At the r²SCAN on HSE06 geometries level, a Nb_Hf-F_O pair in monoclinic HfO₂ (space group P2₁/c) (charge +1, spin 1/2, on the O site with 3 Hf at a mean 2.08 Å, about C1 symmetry, nucleus: Hf with 7 O at 2.04 to 2.25 Å, 3.56 Å from the atom with the most spin) (remark: hardly checked against measurements for such a metal; the isotropic part lacks core polarization) shows a ¹⁷⁷Hf Fermi contact hyperfine interaction of 7.56 MHz and an axial part (A∥ − A_iso)/2 of the ¹⁷⁷Hf hyperfine tensor of 0.37 MHz.

According to PBEsol on HSE06 geometries, Rh_Hf in hafnium zirconium oxide HfZrO₄ (space group Pc) (polar orthorhombic phase, Hf and Zr in alternate (001) planes, charge -2, spin 1/2, about C1 symmetry, nucleus: Hf with 7 O at 2.07 to 2.24 Å, 3.55 Å from the atom with the most spin) (remark: hardly checked against measurements for such a metal; the isotropic part lacks core polarization) has a ¹⁷⁷Hf Fermi contact hyperfine interaction of -1.35 MHz and an axial part (A∥ − A_iso)/2 of the ¹⁷⁷Hf hyperfine tensor of 0.28 MHz.